1. dissociative electron capture by gaseous VO(NH₂)₃ to give V(NH₂)₃ + O⁻: B2GP-PLYP-D3(BJ)//ωB97X-D3(BJ) (remark: not checked against measurements) thermodynamic threshold energy at 0 K 5.67 eV
2. the gas-phase dissociative electron attachment e⁻ + Co(CO)2(NO)(OH2) → Co(CO)2(OH2) + NO⁻: r²SCAN-D4//ωB97X-D3(BJ) (remark: not checked against measurements) thermodynamic threshold energy at 0 K 2.12 eV
3. formation of the Ni(NH₂)⁺/I⁻ ion pair in electron collisions with free NiI(NH₂) molecules: r²SCAN-D4//ωB97X-D3(BJ) (remark: not checked against measurements) thermodynamic threshold energy at 0 K 7.81 eV
4. the gas-phase dissociative ionization e⁻ + Zr(CH2Ph)Cl3 → Zr(CH2Ph)Cl2 + Cl⁺ + 2 e⁻: B2GP-PLYP-D3(BJ)//ωB97X-D3(BJ) (remark: not checked against measurements) thermodynamic threshold energy at 0 K 17.73 eV